Computed values

aqueous-phase displacement of H2O from the [FeCl(H2O)5]²⁺ ion by Cl⁻ to form [FeCl2(H2O)4]⁺ by ωB97M-V/SMD//B3LYP-D4 with no outer waters (remark: this method missed its lab check; the method's mean absolute error on like measurements is 8.1 log units) -> log10 of the complex formation constant at 25 °C 11.2, standard Gibbs free energy of reaction at 25 °C -63.9 kJ/mol
α-alumina, H incorporated on the O sublattice (H_O) by r²SCAN (remark: this charge state isn't settled) -> minimum H–Al interatomic distance in charge state -2 1.61 angstrom, off-center displacement of H (charge state -2) 1.23 angstrom
bilayer of MoSSe (S-Mo-Se from the bottom) on MoSe2 sliding from AbA BaB to AbA CbC stacking, sites lettered from the bottom, anions in capitals, strained to a common lattice by rev-vdW-DF2 (remark: not checked against measurements; sensitive to the choice of valence shells) -> areal interlayer binding energy with AbA BaB stacking order 22.78 meV/Å^2, barrier to in-plane interlayer translation out of AbA BaB stacking 23.39 meV per unit cell, barrier height per area ΔE/A for sliding out of AbA BaB stacking 2.543 meV/Å^2, sliding barrier ΔE from the AbA CbC state 7.30 meV per unit cell, maximum lateral restoring force per unit area for interlayer sliding out of AbA BaB stacking 567 MPa
bond-breaking step that turns adsorbed C2H5 into adsorbed C2H4 plus hydrogen adatom on Al/Ir-terminated IrAl(110) by rev-vdW-DF2 (remark: not checked against measurements) -> reaction energy at infinite separation of the adsorbed species -0.64 eV
gaseous ScH2, name: scandium dihydride by PBE0-D3(BJ)//ωB97X-D3(BJ) (remark: not checked against measurements; a ground state's spin is unsure) -> adiabatic IE 6.74 eV
Ru(0001) surface with a 1/4 ML p(2×2) oxygen adlayer in hcp hollow sites, intact adsorbed N2H4, coverage 0.99 per nm² by r2SCAN on r2SCAN+rVV10 geometries -> work function after adsorption 4.78 eV
MgO (Fm-3m), Ga on Mg's site, charge +1, atom: Mg with 6 O at 2.08 to 2.20 Å, 4.2 Å from the defect by r2SCAN ΔSCF (remark: such values missed their lab check, which had only other elements; the frozen core may make Mg's shifts 10 to 20% too large) -> Mg 2p XPS chemical shift relative to the defect-free host 0.44 eV, initial-state Mg 2p binding-energy shift with respect to the pristine crystal 0.45 eV, core-hole screening component of the magnesium 2p XPS chemical shift vs. the defect-free crystal -0.01 eV
gas-phase reaction AlMe2F → AlMeF + Me by a collision-limit estimate on ωB97M(2)//PBE0-D3(BJ) (remark: not checked against measurements) -> upper-limit estimate of log10(k∞ / s⁻¹) at T = 200 °C -21.2, upper-limit estimate of log10(k∞ / s⁻¹) at T = 300 °C -14.4, upper-limit estimate of log10(k∞ / s⁻¹) at T = 400 °C -9.7
gaseous bis(N,N'-diisopropylacetamidinato)magnesium (Mg(iPr-amd)2), N atom (bonded to 2 C and Mg; one of 4 alike), isolated molecule by RPBE ΔSCF on r2SCAN+rVV10 geometries (remark: its lab check passed, but lacked some of these elements) -> N 1s CEBE (vs. vacuum, calibrated to one measured line) 402.52 eV, ΔEB(N 1s) relative to N bound to 3 H in NH3(g) -3.00 eV
amorphous oxide with a metal composition of In:Ga:Zn = 5:1:3, Zn atom (bonded to 4 O; 3.62 Å from the defect) at interstitial H (charge -1; as a hydroxyl; nearest metals Zn at 2.4 Å, Zn at 2.5 Å, In at 2.5 Å, In at 2.9 Å and In at 3.3 Å) by LAK on r2SCAN geometries (remark: such values missed their lab check; a learned potential made the glass; it may ionize in a larger cell; metals trap two of the electrons, and in HSE06 such forms are almost never as stable as charge +1; includes a lasting rearrangement of the glass) -> zinc-67 quadrupolar coupling C_Q 21.5 MHz
2×1-reconstructed Si0.5Ge0.5(100) surface, one H per dimer atom, after 3.3 H per square nanometre are replaced by F, reaction H(surface) + 1/2 F2(g) → F(surface) + 1/2 H2(g), 1.23 nm² cell by RPBE//r2SCAN+rVV10 (remark: r2SCAN+rVV10 missed its lab check on metals; one random arrangement of the alloy) -> mean energy change of the reaction on going from zero to this coverage -3.56 eV
the reaction Mo(HN(CH3)2)(NH)* → Mo(NH)* + HN(CH3)2* on Mo/N-terminated β-Mo2N(001) by RPBE//rev-vdW-DF2 -> transition-state energy relative to the adsorbed reactant 1.29 eV
Si (001) (2×1 phase, H-capped elsewhere), band of the antisymmetric Ge-H stretch of GeH3 bonded to Ge (2 modes per cell) at the reacting site after the step GeH4(g) → GeH3* + H* (at the two atoms of one dimer (bare Ge and bare Ge)), 2.4 nm² cell by GGA-PBEsol (remark: the product may have lower forms) -> mean length of the bonds involved in the stretch 1.536 angstrom
amorphous InGaZnO4 (cooled at 270 K/ps), O atom (bonded to 1 In and 2 Ga; 3.91 Å from the defect) at an O vacancy holding two H (charge 0; as two H on metals; the missing O was bonded to 2 In, 1 Ga and 1 Zn; nearest metals Ga at 1.8 Å, In at 2.2 Å, In at 2.3 Å, Zn at 2.3 Å and In at 3.6 Å) by r²SCAN (remark: not checked against measurements; a learned potential made the glass; with the core hole its sign may differ) -> initial-state O 1s binding energy relative to the average for oxygen in the defect-free film 0.74 eV, initial-state O 1s core-level binding energy shift relative to the same atom in the defect-free structure 0.10 eV
bare tungsten(110), MoCl5 adsorbed on a full inhibitor layer of pentanenitrile (bound by BuCN → C5H8N* + ½ H2; 2.7 per nm²), 1.48 nm² cell, gas at 10 Pa by transition-state theory on r2SCAN+rVV10 (remark: not checked against measurements; with estimated vibrations) -> common logarithm of the fraction of sites occupied by the intact molecule at equilibrium at 400 °C, disregarding reactions -0.1
Rh (Fm-3m), Br trapped at a vacancy, Br next to 12 Rh by r²SCAN (remark: rough, from a coarse k-mesh) -> relaxation volume 5.6 Å3
splitting of the Si–Si bond of the SiGe model cluster SiH2(OH)-Si(SiH3)2GeH3 in water with OH⁻ as the etching species, 3 further explicit waters, etchant at 1 mol/L, associative path by r2SCAN-D4/SMD//B3LYP-D4 (remark: this method missed its lab check) -> relative Gibbs energy of the post-reaction complex (25 °C, separated reactants as zero) -87.7 kJ/mol
α-cristobalite SiO2(101) with 4.9 single silanols per nm², reaction O-HfCl2(OH)* + H2O → O-HfCl(OH)2* + HCl (co-reactant's ligand exchange; following O-H* + HfCl4 → O-HfCl3* + HCl and then O-HfCl3* + H2O → O-HfCl2(OH)* + HCl; the grafted Hf is bonded to one O and one OH of the surface), 1.63 nm² cell by ωB97M-V//r2SCAN+rVV10 (remark: not checked against measurements) -> adsorption energy before reaction (negative if bound) -0.81 eV, ΔE_rxn from the separated reactants to the separated products 0.29 eV, energy of the adsorbed products relative to the separated reactants, before desorption 0.03 eV, ΔE_des of the gaseous product 0.26 eV
Al(C2H5)I(ads) → AlI(ads) + C2H5(ads) on Al3Ta(110) with Al termination by harmonic transition-state theory on rev-vdW-DF2 (remark: this method missed its lab check on barriers; the surface itself rearranges; the saddle has no imaginary mode on a rigid slab) -> base-10 logarithm of the per-site reverse rate constant in s⁻¹ at 300 °C and unit coverages 9.9
4H-SiC(0001), with one H on each top Si atom, Xe atom (no bond to the surface) of reacted XeF2 (split into Xe (with no bond to the surface), HF (with H from the slab, with no bond to the surface) and F (on Si)), coverage 1.02 per nm² by HSE06 ΔSCF on r2SCAN+rVV10 geometries (remark: its lab check passed, but had no case like this; other products may be lower) -> binding energy Eb of the xenon 3d5/2 level with respect to the vacuum level of the surface without adsorbates (calibrated to one measured line) 675.13 eV
interstitial Ba in a-SiN:H with 20 at.% H, charge +1, Fermi level at mid-gap, mean over cells' lowest sites by r2SCAN+rVV10 on r2SCAN geometries (remark: not checked against measurements; the glass is a bond-switching model; charge or spin leaves the guest in some cells) -> heat of solution relative to bulk Ba -1.67 eV, formation energy with μ_Ba set to the energy of an isolated Ba atom -3.87 eV
Co at the Σ5 (001) twist GB in fcc Cu, substituting on the most compressed Cu site, one solute atom per 0.64 nm² by r²SCAN (remark: this method missed its lab check) -> segregation energy relative to a substitutional site in bulk Cu (negative = favorable segregation) 0.01 eV
Pca2₁ HfO2 with 18.8% Sm on cation sites, compensated by vacancies on 4.69% of O sites, stress-free, one quasi-random Hf26Sm6O61 cell by LDA (remark: not checked against measurements; the polar phase is strongly distorted; 4f levels left out) -> calculated VBM–CBM gap (counting any defect levels) 3.82 eV
amorphous Ga-Zn oxide (Ga:Zn = 1:1), Ga atom (neighbours O at 1.84, 1.85 and 1.87 Å; nearest metal Zn at 2.58 Å; 1.48 Å from the defect) with the most spin in its sphere at an O vacancy (charge +1; the missing O was bonded to 2 Ga and 1 Zn; nearest metals Ga at 1.5 Å, Ga at 2.0 Å, Zn at 2.1 Å, Ga at 3.3 Å and Ga at 3.4 Å) by HSE06 on r2SCAN geometries (remark: not checked against measurements; a learned potential made the glass; this method's Ga and In couplings were 30 to 70% too small in two measured radicals; the isotropic part lacks core polarization; this form is never the stable one in HSE06) -> isotropic component of the ⁶⁹Ga hyperfine coupling tensor 1458 MHz, smallest-magnitude principal value of the ⁶⁹Ga hyperfine tensor 1377 MHz, ⁶⁹Ga hyperfine principal value (intermediate in magnitude) 1381 MHz, ⁶⁹Ga hyperfine principal value (largest in magnitude) 1617 MHz
gaseous N-methylmethanimine (MeNCH2), C atom (bonded to 2 H and N), isolated molecule by RPBE ΔSCF on r2SCAN+rVV10 geometries -> C 1s CEBE (vs. vacuum, calibrated to one measured line) 291.76 eV, ΔEB(C 1s) relative to C bound to 4 H in CH4(g) 0.92 eV
breaking of the Si–Cl bond in SiCl2(OH)-Cl by aqueous OH⁻, 3 further explicit waters, etchant at 1 mol/L, associative path by r2SCAN-D4/SMD//B3LYP-D4 (remark: this method missed its lab check) -> ΔG(separated reactants → reactant complex) at 25 °C -54.9 kJ/mol, Gibbs energy of activation Δ‡G for TS1 measured from the isolated reactants (formation of the Si-O bond, 25 °C) 7.0 kJ/mol, free energy of the adduct intermediate relative to the isolated reactants at 25 °C 4.1 kJ/mol, G_rel of the second TS (Si–Cl bond rupture with 3 H transfers, 25 °C, isolated reactants = 0) 14.6 kJ/mol, relative Gibbs energy of the post-reaction complex (25 °C, separated reactants as zero) -136.7 kJ/mol
fluorinated β-Ga2O3(010), with 11.6 F per nm², ligand transfer F* + GeCl4 → Cl* + GeFCl3, which hands Cl to a top Ga atom (originally bonded to 3 F and 2 O), 1.37 nm² cell by ωB97M-V//r2SCAN+rVV10 (remark: not checked against measurements; the surface is metastable, as it has a lower form) -> adsorption energy before reaction (negative if bound) -0.81 eV, ΔE from separated reactants to adsorbed products, prior to desorption -0.60 eV
amorphous In-Ga-Zn oxide (In:Ga:Zn = 2:1:1), O atom (bonded to 1 In, 1 Ga and 1 Zn; 3.34 Å from the defect) at interstitial H (charge +1; as a hydroxyl; nearest metals Zn at 2.3 Å, Ga at 2.4 Å, Zn at 2.9 Å, Zn at 3.0 Å and In at 3.0 Å) by HSE06 on r2SCAN geometries (remark: such values missed their lab check; a learned potential made the glass; the structure isn't a minimum in HSE06) -> NQCC C_Q for ¹⁷O 5.64 MHz
cubic Ni3Si (trinickel silicide) (Pm-3m), Si self-interstitial (Si_i), Si-Ni dumbbell on Ni's site, oriented about ⟨100⟩ by PBEsol + dilute-defect thermodynamics (remark: not checked against measurements; uses lower magnetic states in which it wasn't relaxed) -> E_f^eff (300 °C, stoichiometric) 4.44 eV, Arrhenius formation energy at 300 °C in Ni-rich material (0.2 at.% excess Ni) 5.33 eV, Arrhenius formation energy at 300 °C in Si-rich material (0.2 at.% excess Si) 3.55 eV
cubic AlSb (aluminum antimonide) (F-43m), N incorporated on the Sb sublattice (N_Sb), neutral by HSE06 (partly with r2SCAN force constants) + T-matrix and Boltzmann transport (remark: the same calculation in r2SCAN missed its lab check) -> κL at 300 K with 1 × 10¹⁷ defects/cm³ 68.3 W/m·K, κph (T = 300 K, n_def = 1 × 10¹⁸ cm⁻³) 65.5 W/m·K, lattice thermal conductivity at 300 K for a defect concentration of 1 × 10¹⁹ cm⁻³ 51.3 W/m·K, lattice thermal conductivity κL (300 K, 1e20 defects/cm³) 27.1 W/m·K, lattice thermal conductivity at 300 K for a defect concentration of 1 × 10²¹ cm⁻³ 10.4 W/m·K
gas-phase ion-pair formation e⁻ + Ir(Me-amd)(cod) → Ir(Me-amd)⁻ (rearranged) + cod⁺ + e⁻, Me-amd: N,N'-dimethylacetamidinato, cod: 1,5-cyclooctadiene by B2GP-PLYP-D3(BJ)//ωB97X-D3(BJ) (remark: not checked against measurements; includes a large, rough spin-orbit shift; spin-contaminated) -> thermodynamic energy threshold E_thr at 0 K 13.20 eV
first transition state in the aqueous cleavage of the Si-N bond of Si(NH2)2F-NHSiH3 (a cluster model of silicon nitride) by HO2⁻ (keeping its O-O bond), 3 further explicit waters, etchant at 1 mol/L, associative path; at this point: Si-O forms by ωB97M-V/SMD//B3LYP-D4 -> bond order (Wiberg) of the Si–N linkage to the departing fragment 0.78, central Si atomic charge (IAO) 1.84 e, IAO partial charge of the leaving nitrogen atom -1.19 e, WBI of the forming Si–O bond 0.08